First-principles data

Formula, Symmetry, Case, experiment, Method, Remark, Result
HfVGe (001), "P4/nmm, #129", 21.6 Å thick, -, r2SCAN+SOC, -, surface energy 2.4 J/m²
VCo2Ni (0001), "R-3m, #166", 12.0 Å thick, -, DFT (r2SCAN), doubtful, work function 5.1 eV
KNO2, P21/c, -, KNO2 (phase not stated): formation enthalpy -0.9595 eV/atom (298 K), hybrid DFT (HSE06), -, formation energy -0.9 eV per atom
YPS, "Pnma, #62", "Sb-for-S substitution (site 2 of 2), 1/16 substitution", -, DFT (r2SCAN), -, calculated gap between filled and empty levels 0.000 eV
Ta4V2C3, P3m1, "Mn substituting for Ta (site 3 of 4), 1 in 16", -, r2SCAN+rVV10, -, density of states within about 0.4 eV of the Fermi level 0.384 states/eV per atom; spin polarisation near the Fermi level 6.90 %; largest spin moment on one atom 2.792 μB
CuZnAs, P63mc, -, -, PET-OMat-S (machine-learned potential), -, shear modulus (Hill average) 24.65 GPa; Young's modulus (Hill average) 66.10 GPa; elastic constant C11 144.8 GPa; elastic constant C12 68.06 GPa; elastic constant C13 37.95 GPa; elastic constant C33 82.83 GPa
LaAu4AgGa2 (11-20), "R-3m, #166", 4.4 Å thick, -, DFT (r2SCAN), doubtful, density of states within about 0.2 eV of the Fermi level 0.643 states/eV per atom
MgCd7O8, P3m1, "Cu substituting for Cd (site 1 of 3), 7.14% Cu", -, DFT (r2SCAN), -, lattice constant a 7.140 Å; lattice constant c 5.551 Å; mean distance from the doped site to its 4 nearest neighbours 1.972 Å; change in volume per atom -2.014 %
Ga5AlAs2Sb4, Pm, -, -, r2SCAN+SOC, -, formation energy -0.3 eV per atom
rock-salt gallium nitride, -, "W-for-Ga substitution, 1/16 substitution", -, PBEsol+SOC, "doubtful: the moment doesn't fit the electron count, so bands are partly filled on this k-mesh", "net spin moment of the cell 2.117 μB; largest spin moment on one atom 1.493 μB; largest orbital moment on one atom, in size 0.372 μB"
LaAuIn, -, "(001)-oriented film, thickness ≈ 12 Å, indices referred to the ordered cell, Ca substituted for the outermost La", -, AM05, -, work function 2.4 eV
MnIr3, "P63/mmc, #194", -, -, DFT (r2SCAN), not the ground state, elastic constant C13 173.3 GPa; elastic constant C33 476.8 GPa; elastic constant C44 94.78 GPa; largest spin moment on one atom 3.376 μB; Poisson's ratio (Hill average) 0.293; longitudinal speed of sound in a polycrystal 4.695 km/s
MgTi2C, R-3m, "Si substituting for C, 1 in 7", -, DFT-PBEsol, -, substitution energy 2.7 eV
TaNb2Si4Ge2, P1, -, -, PET-OMAD-S (machine-learned potential), -, volume 15 Å³ per atom
V3Mo, "Cmcm, #63", -, -, hybrid DFT (HSE06), doubtful: it includes the strain energy of another functional's geometry, formation energy -0.1 eV per atom
Zr6TiC7, "C2/m, #12", "Hf-for-Zr substitution (site 1 of 3), 1/18 substitution", -, DFT-PBEsol, -, density of states within about 0.4 eV of the Fermi level 0.167 states/eV per atom